Computed values

α-cristobalite SiO2(101) with 4.9 single silanols per nm², C atom (in C9H17HfN2O3; bonded to H, 2 C and Hf) of the adsorbed product of the step O-Hf(C5H5)(NMe2)2* + O3 → O-Hf(NMe2)2(C5H5O3)* (earlier: HfCp(NMe2)3 binds at O-H and loses NMe2 as HNMe2), coverage 0.61 per nm² by PBEsol ΔSCF on r²SCAN+rVV10 geometries (remark: its lab check passed, but had no case like this; the product may have lower forms) => C 1s core-level binding energy (CLBE, from the surface's pre-adsorption vacuum level, aligned to one measured peak) 289.14 eV
amorphous Al2O3 with 7.2 F per nm², C atom (in C2H6In; bonded to 3 H and In; one of 2 alike) of reacted InMe3 (split into C2H6In (on F) and CH3 (on Al)), coverage 0.90 per nm² by PBEsol ΔSCF on r²SCAN+rVV10 geometries (remark: its lab check passed, but had no case like this; one small patch, and a learned potential made the glass; the surface is metastable, as it has a lower form; other products may be lower) => C 1s core-level binding energy (CLBE, from the surface's pre-adsorption vacuum level, aligned to one measured peak) 291.07 eV
bare Ru(0001), C atom (in C2H5Zn; bonded to 3 H and C) of the adsorbed product of the step ZnEt2 → ZnEt* + Et*, coverage 0.99 per nm² by RPBE ΔSCF on r²SCAN+rVV10 geometries (remark: its lab check passed, but had no case like this; the product may have lower forms; a charge-transfer final state, so the main line may lie higher) => Fermi-referenced C 1s XPS binding energy calibrated to a single measured peak 284.21 eV
clean m-HfO2(001), C atom (in C5H7O2; bonded to 3 H and C; one of 2 alike) of reacted acetylacetone (enol) (split into C5H7O2 (on Hf) and H (on O)), coverage 0.95 per nm² by PBEsol ΔSCF on r²SCAN+rVV10 geometries (remark: its lab check passed, but had no case like this; the surface is metastable, as it has a lower form; other products may be lower) => C 1s core-level binding energy (CLBE, from the surface's pre-adsorption vacuum level, aligned to one measured peak) 290.91 eV
Si(100)-(2×1):H with H–Si–Si–H dimers, C atom (in C3H6O2; bonded to 3 H and C) of reacted EtCOOH (inserted into a surface Si-Si bond), coverage 0.85 per nm² by HSE06 ΔSCF on r²SCAN+rVV10 geometries (remark: other products may be lower) => C 1s core-level binding energy (CLBE, from the surface's pre-adsorption vacuum level, aligned to one measured peak) 289.96 eV
Mo(110) surface with a 1/2 ML (2×1) oxygen overlayer in threefold sites, C atom (bonded to H, N and 2 C; one of 2 alike) of intact adsorbed SiH3(NiPr2), coverage 0.89 per nm² by r²SCAN ΔSCF on r²SCAN+rVV10 geometries (remark: its lab check passed, but had no case like this; at best metastable, as a reacted form is lower; the hole is probably overscreened in this small cell) => Fermi-referenced C 1s XPS binding energy calibrated to a single measured peak 286.03 eV